{"formula": "CuLaO₃", "sg": "R3̄c", "case": "wavelength: 633, thickness: 10", "xc": "GGA-PBEsol", "least plasma energy over polarisations [eV]": 3.98, "ratio of the second-greatest to the greatest of the three principal plasma energies": 0.97, "reflectance at 633 nm [%]": 46, "plasmonic quality −ε1/ε2 at 633 nm": 0.43, "lightness L*": 68, "redness a*": 2}
{"formula": "Cd₂Mg₂Sr", "sg": "I4/mmm", "case": "wavelength: 282, thickness: 10", "xc": "r2SCAN+rVV10", "least plasma energy over polarisations [eV]": 6.26, "reflectance at 282 nm [%]": 56, "plasmonic quality −ε1/ε2 at 282 nm": 1.09, "lightness L*": 86, "redness a*": -3, "yellowness b*": 11}